DFT results

Crystal, Case, Theory, Remark, Result
single Ti atom on freestanding 1H-phase WSe2 monolayer with both Se atoms removed from each of two neighbouring columns, at the transition state for passing through, r2SCAN+rVV10, -, vertical distance from the sheet midplane 0.86 Å; Ti Bader charge 1.20 e; site-projected moment of Ti (Hirshfeld scheme) 0.00 μB; total magnetic moment 0 μB; r_min(Ti–W) 2.57 Å; r_min(Ti–Se) 2.58 Å
an intermediate of the gas-phase ligand exchange WCl6 + AlI3 → WCl5I + AlClI2, "singlet, with both the old and the new bonds, off the path", r2SCAN-D4//ωB97X-D3(BJ), not checked against measurements, "H_rel (298 K, separated reactants as zero) 35.6 kJ mol⁻¹"
amorphous SiOCN with 11% H (modelled as Si40O40N18C10H14), "one triplet O2 molecule, at one cell's bottleneck, in a ring of 11 Si, 1 C, 3 N and 7 O atoms, centred 2.2 Å from the nearest atom of the undisturbed glass, closest contact O to H 2.36 Å, at the transition state", r2SCAN+rVV10, the glass is a bond-switching model; the search can miss sites where the gas takes an electron or reacts, "guest harm. vib. freq. (highest, glass fixed) 1620 cm^-1; 2nd highest harmonic vibrational wavenumber of the guest in the rigid glass 170 cm^-1; 3rd highest harmonic frequency of the guest (host atoms fixed) 150 cm^-1; 4th highest harmonic frequency of the guest (host atoms fixed) 140 cm^-1; 5th highest harmonic frequency of the guest (host atoms fixed) 120 cm^-1"
gas-phase reaction Ni(dmap)2 → Ni(dmap) + dmap, dmap: 1-dimethylamino-2-propoxide, a collision-limit estimate on r2SCAN-D4//PBE0-D3(BJ) with Lindemann falloff, not checked against measurements; a ground state's spin is unsure, "log k upper limit (base 10, k in s⁻¹) at 300 °C and 100 Pa N2 -16.7"
MgO (magnesia), "vacancy-B pair (V_O–B_Mg), in its lowest form at each charge", r²SCAN, not checked against measurements, "P_min (q = +3, EF at VBM), lowest principal value of the elastic dipole tensor Pij (P > 0 for expansion) 6.2 eV; P2 (principal elastic dipole components ordered P1 ≤ P2 ≤ P3, positive = expansive), q = +3, EF = E_VBM 10.8 eV; P1 in the +3 charge state for EF = Ev (elastic dipole principal values ordered P1 ≥ P2 ≥ P3, positive for dilatation of the crystal) 15.6 eV"
amorphous 3:1:1 indium-gallium-zinc oxide, "O atom (bonded to 4 In; 2.85 Å from the defect) at interstitial H (charge +1; as a hydroxyl; nearest metals Zn at 2.4 Å, Zn at 2.4 Å, In at 2.6 Å, Zn at 2.8 Å and Zn at 2.9 Å)", LAK on r2SCAN geometries, such values missed their lab check; a learned potential made the glass, C_Q(¹⁷O) 2.46 MHz
amorphous AlOF, "top Al atom (originally bonded to 4 F and 2 O) carrying 3 HCOO (the surface has 3 F fewer), in a rebuilt form of the surface, 1.39 nm² cell", r2SCAN+rVV10, a state may be metastable; one site of one small amorphous model, "Bader net atomic charge (NAC) of Al 2.62 e; total Bader charge of the ligands -2.63 e; displacement of the Al atom away from the surface -0.02 Å; bond length from the Al atom to its nearest bonded surface atom 1.82 Å; CN of Al to the surface (remaining bonds, excluding ligands) 3"
amorphous TiO2 with 4.1 OH per nm², "reaction SiMe3(NMe2) → SiMe3* + NMe2* (SiMe3(NMe2) = (dimethylamino)trimethylsilane), 1.46 nm² cell", ωB97M-V//r2SCAN+rVV10, not checked against measurements; one patch of a glass that a learned potential made, "ΔE, separated reactants → adsorbed products, annealed surface -1.28 eV"
clean (111) surface of copper, "reaction nPrCOOH → C4H7O2* + H* (by O-H scission; nPrCOOH = butanoic acid), 0.88 nm² cell", r2SCAN+rVV10, not checked against measurements, "ΔE, separated reactants → adsorbed products, annealed surface -1.30 eV"
gaseous GaMe(SH), name: methyl(sulfanyl)gallium, binary-encounter-Bethe (BEB) theory on Hartree-Fock orbitals with an ωB97M-V threshold, not checked against measurements, Maxwell-averaged electron ionisation rate coefficient ⟨σv⟩ at Te = 2 eV 5.9e-16 m³/s; Maxwell-averaged electron ionisation rate coefficient ⟨σv⟩ at Te = 3 eV 3.6e-15 m³/s; Maxwell-averaged electron ionisation rate coefficient ⟨σv⟩ at Te = 5 eV 1.9e-14 m³/s; Maxwell-averaged electron ionisation rate coefficient ⟨σv⟩ at Te = 10 eV 8.4e-14 m³/s
alpha-quartz silicon dioxide, "vacancy-P pair (V_Si–P_Si), charge -3, C1 symmetry, local vibrational mode: the highest of 2 found about its light atoms, mainly a stretch of O-P", r²SCAN, further local modes may be missing, "modal KE fraction (O neighbour, 1.45 Å from defect P) 0.54; mode kinetic energy fraction on the defect P 0.40; angle between the c axis and the displacement of the defect P atom 34 deg"
Heusler AlScAu2, -, RPBE, not checked against measurements; the lattice has imaginary phonons at 295 K in one or more functionals, "ballistic conductance per unit area across the (001) plane 0.677 ×10¹⁵ S/m²; ballistic conductance per unit area across the (110) plane 0.702 ×10¹⁵ S/m²; ballistic conductance per unit area across the (111) plane 0.745 ×10¹⁵ S/m²; ⟨G/A⟩ in the ballistic limit, averaged over all plane normals 0.709 ×10¹⁵ S/m²"